| Crystal | Symmetry | Theory | Result |
|---|---|---|---|
| AgAlSi2As4 | I-4 | r2SCAN | D_calc 4.57 g cm⁻³; E_hull (compound itself excluded from the hull) 53 meV atom⁻¹; E_coh 3.59 eV per atom |
| NiReAsO7 | P-3 | r²SCAN+U+rVV10 | maximum magnetic moment on an individual atom 1.71 Bohr magnetons; magnetization 0.00 T; min(E_non-FM) − EFM -2 meV per magnetic atom |
| Sc2Ti6WN9 | P1 | r2SCAN | E_f -1.79 eV per atom |
| Co3Ni2Ir | Amm2 | r2SCAN | incompressibility 238 GPa |